| crystal | case | theory | remark | result |
|---|---|---|---|---|
| hydroxylated m-ZrO2(-111) slab with 4.5 bridge-bonded OH per nm² of surface | Si atom (bonded to H and 3 N) of intact adsorbed SiH(NMe2)3, coverage 0.75 per nm² | HSE06 ΔSCF on r2SCAN+rVV10 geometries | not checked against measurements; a bond of the surface opens | Si 2p3/2 core-electron binding-energy shift relative to Si with H and 3 N neighbours in gas-phase SiH(NMe2)3 0.31 eV |
| hydroxylated wurtzite ZnO(0001), with 5.6 bridging OH per nm² | Si atom (in SiH2; bonded to 2 H, and to 2 O of the surface) of reacted SiH2I2 (split into SiH2 (on O) and 2 × I (on Zn)), coverage 0.92 per nm² | HSE06 ΔSCF on r2SCAN+rVV10 geometries | not checked against measurements; the slab has an unscreened polarization field; other products may be lower | Si 2p3/2 binding energy shift with respect to Si bound to 2 H and 2 I atoms in gaseous SiH2I2 -3.38 eV |